DFT results

According to HSE06, the (Cu_{Zn}–Al_{Zn}) defect complex in ZnO (charge +1, spin 1/2, about Cs symmetry, nucleus: Zn with 4 O at 1.97 to 1.99 Å, 3.18 Å from the atom with the most spin, mean of 2 alike) (remark: the isotropic part lacks core polarization) has an isotropic part of the zinc-67 hyperfine coupling of -1.62 MHz and a b(⁶⁷Zn) (hyperfine convention A∥ = a + 2b) of -0.18 MHz.
According to PBEsol on HSE06 geometries, the (V_{Ga}–Zn_{Ga}) defect complex in GaN (charge -1, spin 3/2, about C1 symmetry, nucleus: Zn with 4 N at 1.97 to 2.04 Å, part of the defect, 1.97 Å from the atom with the most spin) (remark: the isotropic part lacks core polarization) has an isotropic part of the zinc-67 hyperfine coupling of -6.25 MHz and a b(⁶⁷Zn) (hyperfine convention A∥ = a + 2b) of -1.10 MHz.
According to DD-PBE0 on HSE06 geometries, the (F_{i}–Zn_{In}) defect complex in bixbyite In2O3 (space group Ia-3) (charge -1, spin 1/2, on the In site with 6 O at a mean 2.18 Å, about C1 symmetry, nucleus: Zn with 6 O at 2.01 to 2.28 Å, part of the defect, 2.01 Å from the atom with the most spin) (remark: the isotropic part lacks core polarization) has an isotropic part of the zinc-67 hyperfine coupling of -17.6 MHz and a b(⁶⁷Zn) (hyperfine convention A∥ = a + 2b) of 0.99 MHz.
At the r2SCAN on HSE06 geometries level, the (Zn_{Ga}–Li_{Ga}) defect complex in beta-Ga2O3 (space group C2/m) (charge 0, spin 1/2, on the Ga site with 4 O at a mean 1.84 Å and the Ga site with 4 O at a mean 1.84 Å, about C1 symmetry, nucleus: Zn with 4 O at 1.87 to 2.13 Å, part of the defect, 3.2 Å from the atom with the most spin) (remark: the isotropic part lacks core polarization) shows an isotropic part of the zinc-67 hyperfine coupling of -9.96 MHz and a b(⁶⁷Zn) (hyperfine convention A∥ = a + 2b) of -0.87 MHz.
According to HSE06, the (Zn_{Si}–Pt_{Si}) defect complex in Si (charge -1, spin 1/2, about Cs symmetry, nucleus: Zn with 3 Si at 2.35 to 2.37 Å and 1 Pt at 2.54 Å, part of the defect, 2.54 Å from the atom with the most spin) (remark: sensitive to the k-mesh; rough, as it's sensitive to the k-mesh; the isotropic part lacks core polarization) has an isotropic part of the zinc-67 hyperfine coupling of -10.5 MHz and a b(⁶⁷Zn) (hyperfine convention A∥ = a + 2b) of 2.11 MHz.
According to DD-PBE0 on HSE06 geometries, the (H_{i}–Zn_{Al}) defect complex in α-Al2O3 (charge +1, spin 1/2, about C1 symmetry, nucleus: Zn with 4 O at 1.83 to 2.23 Å and 1 H at 2.03 Å, part of the defect, 2.59 Å from the atom with the most spin) (remark: the isotropic part lacks core polarization) has an isotropic part of the zinc-67 hyperfine coupling of -8.65 MHz and a b(⁶⁷Zn) (hyperfine convention A∥ = a + 2b) of 1.07 MHz.
According to PBEsol on HSE06 geometries, the (Zn_{Ga}–W_{In}) defect complex in InGaZnO4 (space group P2/m) (Ga and Zn ordered in rows, charge 0, spin 1, on the In site with 6 O at a mean 2.19 Å, about Cs symmetry, nucleus: Zn with 4 O at 1.97 to 2.07 Å, part of the defect, 3.62 Å from the atom with the most spin) (remark: sensitive to the k-mesh; the isotropic part lacks core polarization) has an isotropic part of the zinc-67 hyperfine coupling of 0.56 MHz and a b(⁶⁷Zn) (hyperfine convention A∥ = a + 2b) of 0.12 MHz.